First-principles data

Task: estimate the r2SCAN meta-GGA result for cubic intermetallic V6RhGa [Pm-3].
Answer: volume 13 A^3/atom

Task: estimate the r²SCAN+rVV10 result for triclinic C14H12AgN3O5 [P-1].
Answer: volume 10 A^3/atom

Q: What does r2SCAN meta-GGA give for BaBeTh2N4 [Cmcm]?
A: The volume is 17 A^3/atom.

Task: estimate the r²SCAN+rVV10 result for orthorhombic CH3N5 [P212121].
Answer: volume 9 A^3/atom

Task: estimate the r²SCAN+rVV10 result for monoclinic Ag2PdBr8 (silver palladium bromide) [C2/m].
Answer: volume 31 A^3/atom

Q: What does r²SCAN+U give for monoclinic Sr2VMoO6 (strontium vanadium molybdenum oxide) [P2/m]?
A: The volume is 12 A^3/atom.

Q: What does r²SCAN+rVV10 give for triclinic C2H4LiNaO5 [P-1]?
A: The volume is 10 A^3/atom.

Q: What does r2SCAN meta-GGA give for Sr(N3)Br [P21/m]?
A: The volume is 18 A^3/atom.